Simulation summary

crystal & symmetry & system & theory & theoretical band gap [eV] & experiment \\
\hline
(010)-oriented O$_{6}$PbSnSr$_{2}$ surface & P2$_{1}$/c, No. 14 & 5.9 Å slab & HISS & 3.34 & - \\
(110)-oriented rock-salt GaN surface & Fm$\bar{3}$m, No. 225 & 7.5 Å slab & HSE12 & 0.57 & bulk GaN (hexagonal, P63mc): band gap 3.4 eV \\
BrClO$_{2}$Tl$_{2}$ & Pmm2, No. 25 & two-dimensional (2D) nanosheet, layer count 1 & HSE06+D3 & 2.10 & - \\
AgBi2Se3Cl & P21/m & (010) surface, 10.2 Å film & DFT-HSE06 & 1.72 & - \\
rock-salt NpSb & - & - & PBEsol+D3(BJ)-ATM & 0.00 & - \\
(110)-oriented AsNb$_{2}$Ti surface & I$\bar{4}$, No. 82 & 14.4 Å slab & optPBE-vdW & 0.00 & - \\
(10$\bar{1}$0)-oriented Br$_{2}$CsI surface & R$\bar{3}$m, No. 166 & 7.4 Å slab & HSE12 & 3.31 & - \\
Bi$_{3}$SbSe$_{2}$Te$_{4}$ & Pm, No. 6 & - & HSE06+D3 & 0.58 & - \\
chalcopyrite BeN$_{2}$Si & - & - & DFT-HSE06 & 4.89 & - \\
FrHPo & Amm2, No. 38 & - & DFT-HSE06 & 0.00 & - \\
CuKO$_{2}$ & - & slab cut parallel to the (100) plane, ~9 Å thick & HISS & 3.22 & - \\
(110)-oriented AuPd$_{4}$Zn$_{5}$ surface & P4/mmm, No. 123 & 6.1 Å slab & DFT-PBEsol & 0.00 & - \\
barium nickelate & P6$_3$mc, hexagonal & (11$\bar{2}$0)-oriented surface, 5.6 Å film & DFT-HSE06 & 3.04 & - \\
Cu2HgGeS3Se & Cm & (010) surface, 3.9 Å film & HISS & 2.66 & - \\
(11$\bar{2}$0)-oriented AgCu$_{2}$Ru surface & P3m1, No. 156 & 5.3 Å slab & DFT-PBEsol & 0.00 & - \\
(100)-oriented Fe$_{2}$NiP surface & I$\bar{4}$, No. 82 & 8.9 Å slab & PBEsol+DMFT & 0.00 & - \\
(010)-oriented CuRh$_{5}$Y$_{6}$ surface & Cmmm, No. 65 & 14.3 Å slab & HISS & 0.00 & - \\
(010)-oriented Au$_{3}$Mg$_{2}$SnSr$_{3}$ surface & Amm2, No. 38 & 13.5 Å slab & WC & 0.00 & - \\
CaCd$_{2}$Cs$_{2}$S$_{4}$ & C2/m, No. 12 & - & HSE12 & 3.32 & - \\
BaAg2Zn2 & I4/mmm & - & DFT-r2SCAN & 0.00 & - \\
Al$_{5}$AsNP$_{3}$ & Imm2, No. 44 & - & HSE12s & 1.85 & - \\
(101)-oriented Rh$_{3}$Si surface & I4/mcm, No. 140 & 10.8 Å slab & DFT-HSE06 & 0.00 & - \\
O$_{5}$Sr$_{2}$Zn$_{3}$ & - & slab cut parallel to the (010) plane, film thickness ~8 Å, plane indexed on the ordered lattice, Cd replacing the outermost Zn atoms & DFT-HSE06 & 2.54 & - \\
Cu$_{4}$Ni$_{4}$Ru & I4/mmm, No. 139 & - & HSE12s & 0.00 & - \\